First-principles data

Crystal & System & Theory & Remark & Result \\
\hline
O_As defect near the interface between Al$_2$O$_3$ and As-terminated In$_{0.5}$Ga$_{0.5}$As(001) & 4.4 Å into the In0.5Ga0.5As from interface 1, the upper As-terminated (001) face of In0.5Ga0.5As against Al2O3, at a site bonded to 2 Ga + 2 In & HSE06 & one site in one model & net spin moment (charge state 0) 1 μB; length of the O atom's shortest bond, to Ga (charge state 0) 1.945 Å; intrinsic atomic orbital (IAO) charge of the O atom (charge state 0) -0.76 e; largest Hirshfeld spin of one atom, on Ga (charge state 0) 0.32 μB \\
interstitial H near the SiO$_2$/Si$_{0.75}$Ge$_{0.25}$(110) interface, with the Si$_{0.75}$Ge$_{0.25}$ strained to Si & 1.3 Å into the amorphous SiO2 from interface 1, bonded to 1 O at charge +1, bonded to 1 Si at charge -1 & HSE06 & one site in one model; its rebonding leaves an atom further out short of a bond & net spin moment (charge state 0) 1 μB; length of the H atom's shortest bond, to Si (charge state 0) 1.492 Å; intrinsic atomic orbital (IAO) charge of the H atom (charge state 0) -0.11 e; largest Hirshfeld spin of one atom, on Ge (charge state 0) 0.47 μB \\
P substituting for Si close to the interface of SiO$_2$ with the polar 4H-SiC surfaces & 2.3 Å into the amorphous SiO2 from interface 2, the C face, (000-1), of 4H-SiC against SiO2, at a site bonded to 1 C + 3 O & HSE06 & one site in one model; its depth differs with its charge & net spin moment (charge state +1) 0.00 μB; length of the P atom's shortest bond, to O (charge state +1) 1.526 Å; intrinsic atomic orbital (IAO) charge of the P atom (charge state +1) 2.03 e \\
interstitial Co inside the layer in free-standing monolayer InSe & - & HSE06 & such sites, shapes and spins missed their lab check & net spin moment (charge 0) 1 μB; distance from the Co atom to its nearest neighbour, In (charge 0) 2.65 Å; Bader charge of the Co atom (charge 0) -0.24 e; distance from the Co atom to its nearest neighbour, In (charge -1) 2.55 Å; Bader charge of the Co atom (charge -1) -0.36 e \\